Calculated properties

- cubic Ta (No. 229), in shear on (110) along [001], other stresses relaxed: GGA-PBEsol (remark: the same calculation in r2SCAN missed its lab check; in r2SCAN an instability sets in before the peak) τ$_{ideal}$ (true shear stress, first peak) 17.4 GPa